{"compound": "ordered W0.6Mo0.4Si2", "space_group": "Fmmm, orthorhombic", "system": "(010) surface plane, 7.8 Å film", "method": "WC", "work function [eV]": 4.45}
{"compound": "Au5CuSn6", "space_group": "P-3m1, trigonal", "system": "(10-10) surface plane, 11.4 Å film", "method": "optB88-vdW", "work function [eV]": 4.31}